DFT results

compound & symmetry & theory & result \\
\hline
Pd8Al2Ge & C2/m & r2SCAN & occupation n_4p per Ge atom 2.7; occupied Ge 4p band centre relative to EF -4.10 eV \\
YNi2Ga5 & Immm & r2SCAN & occupation n_4p per Ga atom 2.2; occupied Ga 4p band centre relative to EF -4.11 eV \\
Ca2BN2H & Pnma & r2SCAN & occupation n_2p per B atom 1.5; VBM-referenced center of mass of the occupied B 2p partial DOS -3.19 eV; occupation n_2p per N atom 4.5; VBM-referenced center of mass of the occupied N 2p partial DOS -2.33 eV; occupation n_1s per H atom 1.6; VBM-referenced center of mass of the occupied H 1s partial DOS -1.88 eV \\
Nb-Cr compound NbCr & Pm3̄m, #221 & r2SCAN & occupation n_4d per Nb atom 4.2; occupied Nb 4d band centre relative to EF -2.15 eV; occupation n_3d per Cr atom 5.1; occupied Cr 3d band centre relative to EF -1.58 eV \\
mercury uranium bromide HgUBr₃ & R3̄, #148 & r²SCAN+rVV10 & occupation n_5d per Hg atom 10; VBM-referenced center of mass of the occupied Hg 5d partial DOS -6.49 eV; occupation n_6d per U atom 1.8; occupation n_5f per U atom 3.3; VBM-referenced center of mass of the occupied U 5f partial DOS -0.16 eV; occupation n_4p per Br atom 5.3 \\
strontium niobium fluoride SrNbF₆ & C2, #5 & r2SCAN & occupation n_4d per Nb atom 2.5; VBM-referenced center of mass of the occupied Nb 4d partial DOS -5.67 eV; occupation n_2p per F atom 5.6; VBM-referenced center of mass of the occupied F 2p partial DOS -6.49 eV \\
AcIO₅ & C2/c, #15 & r2SCAN & occupation n_2p per O atom 4.8; VBM-referenced center of mass of the occupied O 2p partial DOS -2.26 eV \\
lutetium vanadium oxide LuVO₄ & P4/nbm, #125 & r2SCAN & occupation n_2p per O atom 4.8; VBM-referenced center of mass of the occupied O 2p partial DOS -2.68 eV \\
Cr-Rh compound Cr₈Rh & I4/mmm, #139 & r2SCAN & occupation n_3d per Cr atom 5.0; occupied Cr 3d band centre relative to EF -2.44 eV; occupation n_4d per Rh atom 8.3; occupied Rh 4d band centre relative to EF -3.15 eV \\
Y-In compound Y₃In & Immm, #71 & r2SCAN & occupation n_4d per Y atom 2.0; occupied Y 4d band centre relative to EF -1.17 eV; occupation n_5s per In atom 1.2; occupied In 5s band centre relative to EF -5.76 eV; occupation n_5p per In atom 2.5; occupied In 5p band centre relative to EF -1.85 eV \\
Ca-Rh-Au compound Ca₈Rh₂Au₃ & Cmmm, #65 & r2SCAN & occupation n_4d per Rh atom 9.1; occupied Rh 4d band centre relative to EF -1.67 eV; occupation n_5d per Au atom 9.9; occupied Au 5d band centre relative to EF -4.89 eV \\
zirconium ruthenium indium boride Zr₂Ru₅InB₂ & P4/mbm, #127 & r2SCAN & occupation n_4d per Zr atom 2.8; occupied Zr 4d band centre relative to EF -2.49 eV; occupation n_4d per Ru atom 7.3; occupied Ru 4d band centre relative to EF -2.40 eV; occupation n_5s per In atom 1.0; occupied In 5s band centre relative to EF -6.46 eV \\